First-principles data

Within GGA-PBEsol, Heusler TiCo2Sn (remark: doubtful: the average over energy may be far from the value at the Fermi level itself, and can even change the other way) is found to have a spin polarisation near the Fermi level of 36.35 %.
Within GGA-PBE, TaNbP2(100) surface (#44) (t_film = 8.3 Å) is found to have a mean distance to the nearest neighbour of 2.492 Å, a distance between the film's outermost nuclei of 6.727 Å and a shortest distance between two atoms of 2.461 Å.
Within PW91, InBNP (#156) (remark: doubtful: it includes the strain energy of another functional's geometry) is found to have an energy of formation of -0.22 eV per atom.
An isolated sheet of NbSSe (#186) (1-layer-thick film) was studied in PBE+D3(BJ) (remark: doubtful), where its work function equals 5.81 eV.
Within PET-OMat-S (machine-learned potential), HfZr2Ni3Al3 (#38) is found to have a volume of 15.9 Å³ per atom.
ZrTiSi4 (#11) was studied in r²SCAN+rVV10, where its density of states within about 0.4 eV of the Fermi level equals 0.256 states/eV per atom.
In the lab, SnO2 (P42/mnm) shows an electron affinity of 5 eV. Within HSE06@PBE, rutile SnO2(100) surface (#136) (t_film = 9.5 Å) is found to have an electron affinity of 6.32 eV.
NaYZnN2 (#107) was studied in PET-OMAD-S (machine-learned potential) (remark: without LO-TO splitting), where its top optical phonon equals 792 cm⁻¹.
Within GGA-PBEsol, Hf2TiN3 (Immm) is found to have a volume of 10.7 Å³ per atom.
Within GGA-PBEsol, CsCl-type FeRh is found to have an energy of formation of 0.00 eV per atom.
Within HSE, an isolated sheet of PbZnO2 (#99) (number of layers: 2) (remark: doubtful) is found to have an electron affinity of 2.67 eV.
Within GGA-PBEsol, AlIn3As4 (#215) is found to have a volume of 26.8 Å³ per atom.
Within r²SCAN, RuAl2(100) surface (#139) (t_film = 6.2 Å) is found to have a mean distance to the nearest neighbour of 2.519 Å, a distance between the film's outermost nuclei of 4.599 Å and a shortest distance between two atoms of 2.471 Å.
Within PET-OMat-S (machine-learned potential), Zn2PI(11-20) surface (#156) (t_film = 8.1 Å) is found to have a surface energy of 0.21 J/m².
211 MAX phase Zr2AlC was studied in vdW-DF-cx, where its density of states within about 0.4 eV of the Fermi level equals 0.426 states/eV per atom.
Within AM05, InScO3(001) surface (#12) (t_film = 13.1 Å) is found to have an electron affinity of 3.63 eV.
Li2RhGa(110) surface (#216) (t_film = 4.2 Å) was studied in GGA-PBE, where its work function equals 3.41 eV.
Within TPSS, the (111) surface of Sr2FeH6 (Fm-3m) (4.3 Å film) (remark: doubtful) is found to have an electron affinity of 0.88 eV.
SnGe2SeTe2(11-20) surface (#156) (t_film = 6.4 Å) was studied in LDA (remark: doubtful: the cell's symmetry or starting geometry may have kept it from a lower structure), where its computed band gap equals 0.47 eV.
CuGaI3Br (#8) was studied in PBE+D3(BJ), where its volume equals 29.4 Å³ per atom.
VTaC2 (R-3m) was studied in GGA-PBE, where its energy of formation equals -0.55 eV per atom.
Neutral Al_i in Al3BN4 (#36) (32-atom supercell, referenced to the pure elements) was studied in GGA-PBE, where its defect formation energy equals 5.74 eV.
Within r²SCAN+rVV10, neutral V_Ge (next to 2 S and 1 Te) in a sheet of Ge4S2SeTe (32-atom simulation cell) is found to have a work function of 4.77 eV.
A neutral Si-on-Ge antisite in Co4GeSi3 (R3) (32-atom cell, from the pure elements) was studied in LAK (remark: doubtful: it includes the strain energy of another functional's geometry), where its defect formation energy equals -0.94 eV.
Within GGA-PBE, the (0001) surface of alpha-Al2O3 (R-3c) (6.6 Å film) is found to have a mean distance to the nearest neighbour of 1.790 Å, a distance between the film's outermost nuclei of 4.372 Å and a shortest distance between two atoms of 1.701 Å.
CoIr2(0001) surface (#164) (t_film = 19.1 Å) was studied in RPBE, where its work function equals 5.23 eV.
B_N in V3GeN (#63) (1 out of 6) was studied in r²SCAN, where its lattice constant a equals 3.052 Å, its lattice constant b equals 9.957 Å, its lattice constant c equals 7.767 Å, its mean distance from the doped site to its 6 nearest neighbours equals 2.062 Å and its change in volume per atom equals 0.565 %.
Within LDA, SrCaTe2(110) surface (#123) (t_film = 16.2 Å) is found to have an electron affinity of 3.07 eV.
Hg3ZnTe4 (#215) was studied in GGA-PBEsol, where its computed gap between filled and empty levels equals 0.000 eV.
A neutral S vacancy (site 2 of 3) in Zr2S3Se (P3m1) (24-atom cell, from the pure elements) was studied in LDA (remark: doubtful: it includes the strain energy of another functional's geometry), where its defect formation energy equals 4.04 eV.
Within GGA-PBEsol, C_N in ScTaN2 (#194) (1 out of 16) is found to have a density of states within about 0.4 eV of the Fermi level of 0.147 states/eV per atom.
Cd3HgZnTe5(010) surface (#8) (t_film = 9.1 Å) was studied in GGA-PBE, where its ionization potential equals 5.13 eV.